Simulation summary

1. triclinic EuNaO₆Ti₂ (space group P1), U: 5, valence: 3: r2SCAN+U, with Eu³⁺ and U = 5 eV uppermost filled 4f level position calculated with r2SCAN + Hubbard U -3.4 eV, r2SCAN+U energy of the lowest unoccupied 4f state 2.3 eV
2. KEu2TaO5 (space group Immm), U: 5, valence: 2: r2SCAN+U, with Eu²⁺ and U = 5 eV uppermost filled 4f level position calculated with r2SCAN + Hubbard U 2.0 eV, r2SCAN+U energy of the lowest unoccupied 4f state 12.7 eV
3. NaCl-type GdN, U: 5, valence: 3: r2SCAN+U, with Gd³⁺ and U = 5 eV uppermost filled 4f level position calculated with r2SCAN + Hubbard U -6.1 eV, r2SCAN+U energy of the lowest unoccupied 4f state 5.5 eV
4. monoclinic Eu₂O₇Si₂ (space group C2/m), U: 5, valence: 3: r2SCAN+U, with Eu³⁺ and U = 5 eV uppermost filled 4f level position calculated with r2SCAN + Hubbard U -3.4 eV, r2SCAN+U energy of the lowest unoccupied 4f state 2.3 eV
5. tetragonal Eu₂N₂O₂W (space group I4/mmm), U: 5, valence: 2: r2SCAN+U, with Eu²⁺ and U = 5 eV uppermost filled 4f level position calculated with r2SCAN + Hubbard U -0.6 eV, r2SCAN+U energy of the lowest unoccupied 4f state 9.8 eV
6. tetragonal AgSb₂Sm (space group P4/nmm), U: 5, valence: 3: r2SCAN+U, with Sm³⁺ and U = 5 eV uppermost filled 4f level position calculated with r2SCAN + Hubbard U -5.5 eV, r2SCAN+U energy of the lowest unoccupied 4f state 0.2 eV
7. A-type O₃Pr₂ (space group P3̄m1), U: 5, valence: 3: r2SCAN+U, with Pr³⁺ and U = 5 eV uppermost filled 4f level position calculated with r2SCAN + Hubbard U -1.7 eV, r2SCAN+U energy of the lowest unoccupied 4f state 4.2 eV
8. orthorhombic LiO₂Sm (space group Pnma), U: 5, valence: 3: r2SCAN+U, with Sm³⁺ and U = 5 eV uppermost filled 4f level position calculated with r2SCAN + Hubbard U -2.9 eV, r2SCAN+U energy of the lowest unoccupied 4f state 3.1 eV
9. rhombohedral Cu₂Eu₃NP₂ (space group R3̄m): r2SCAN+U, with Eu²⁺ and U = 5 eV uppermost filled 4f level position calculated with r2SCAN + Hubbard U -0.7 eV
10. xenotime-type EuO₄P, U: 5, valence: 3: r2SCAN+U, with Eu³⁺ and U = 5 eV uppermost filled 4f level position calculated with r2SCAN + Hubbard U -3.7 eV, r2SCAN+U energy of the lowest unoccupied 4f state 2.1 eV
11. trigonal Bi₂EuLi₂Sr (space group P3̄m1), U: 5, valence: 2: r2SCAN+U, with Eu²⁺ and U = 5 eV uppermost filled 4f level position calculated with r2SCAN + Hubbard U -2.0 eV, r2SCAN+U energy of the lowest unoccupied 4f state 8.6 eV